{"compound": "cubic Y2O3", "space_group": "Ia-3", "system": "Sb on Y's site, on the Y site with 6 O neighbours at a mean 2.28 Å, net spin 1 μB at charge -1 and 0 μB at charge -2", "method": "HISS", "remark": "one charge is never the lowest (negative U); the host also self-traps holes; such values missed their lab check", "vertical emission energy for radiative hole capture at charge state -2 [eV]": 3.71, "vertical optical ionization energy, hole to the valence band, initial charge state -1 [eV]": 6.06}
{"compound": "reaction Ta((CH3)3CN)(N(CH3)2)N* → Ta((CH3)3CN)N* + N(CH3)2* on N-terminated ε-TaN(10-11)", "method": "r2SCAN+rVV10//rev-vdW-DF2", "remark": "this method puts whole depositions too far uphill", "ΔE_rxn (species adsorbed separately) [eV]": 0.20}
{"compound": "ZrHfO4", "space_group": "Pc, No. 7", "system": "W(Hf)-La(Zr) associate, polar orthorhombic phase, Hf and Zr in alternate (001) planes, charge 0, spin 1/2, about C1 symmetry, nucleus: Zr with 7 O at 2.03 to 2.26 Å, 3.48 Å from the atom with the most spin", "method": "r2SCAN on HSE06 geometries", "remark": "hardly checked against measurements for such a metal; the isotropic part lacks core polarization; in a test radical the isotropic part was over 25% off the all-electron value", "b(⁹¹Zr) (axial hf coupling, A∥ = a + 2b) [MHz]": -0.36}
{"compound": "CH2CCHC* dissociation into CH2C* and CHC* on C-precovered Ir(111) (3.9 C/nm²)", "system": "surface cell area 1.03 nm²", "method": "rev-vdW-DF2", "remark": "not checked against measurements; the layer rearranges into a higher form than its reference, and a lower one may exist; the search may have missed a lower arrangement of the layer", "ΔE_rxn (species adsorbed separately) [eV]": 0.62}
{"compound": "phosphosilicate glass with one P to eight Si (modelled as Si32P4O74)", "system": "reaction P-O + CH3OH → P-OCH3 + H-O of one molecule with one P-O bond, at one 1.59 Å bond picked for a low transition state, with the attacked P bonded to 4 O, and the leaving O to 1 P and 1 Si at an angle of 136° to the bond", "method": "PBE0-D3(BJ) on r2SCAN+rVV10 geometries", "remark": "not checked against measurements; the glass is a bond-switching model", "energy of the pre-reaction complex relative to the gas-phase molecule and the bare glass [eV]": -0.45}
{"compound": "WO3 with an amorphous structure", "system": "reaction W-O + H2S → W-SH + H-O of one molecule with one W-O bond, attack at the W of one WO5 unit, 2.02 Å bond taken as typical, leaving O shared by 2 W with a bridging angle of 170°", "method": "rev-vdW-DF2 on r2SCAN+rVV10 geometries", "remark": "the same calculation in r2SCAN+rVV10 missed its lab check on reaction energies; a learned potential made the glass; other bonds change too; its cells are open ones, with large voids; the search is unsure in glasses with a metal; the attacked bond doesn't fully break", "energy of reaction from the separated gas molecule and glass, negative when energetically favored [eV]": -0.41}
{"compound": "GaN(0001) with its top Ga layer fully capped by NH2 and NH3 in a 3:1 ratio", "system": "C atom (in C2H3O2, which has no bond to the surface; bonded to 2 O and C) of reacted acetic acid (split into C2H3O2 (with no bond to the surface) and H (on N)), θ = 0.95 nm⁻²", "method": "HSE06 ΔSCF on r2SCAN+rVV10 geometries", "remark": "not checked against measurements; the slab has an unscreened polarization field; other products may be lower", "C 1s binding energy shift relative to C bonded to 2 O and C in gas-phase AcOH [eV]": -3.47}
{"compound": "monoclinic HfO2", "space_group": "P21/c", "system": "C on O's site next to S on O's site, in its lowest form at each charge", "method": "HSE06 hybrid DFT", "remark": "its two charges lie on unlike sites or axes; not checked against measurements", "(0/2-) defect level above the top of the valence band [eV]": 3.84, "pressure coefficient of ε(0/-2) − EV [meV/GPa]": 16, "∂(E_CBM − ε(0/-2))/∂P [meV/GPa]": -15}